RbPtO6I (#149)
functional: DFT-r2SCAN
elastic constant C33: 55.04 GPa
elastic constant C44: 15.02 GPa
Poisson's ratio (Hill average): 0.305
longitudinal speed of sound in a polycrystal: 4.133 km/s
transverse speed of sound in a polycrystal: 2.189 km/s
elastic Debye temperature: 285.6 K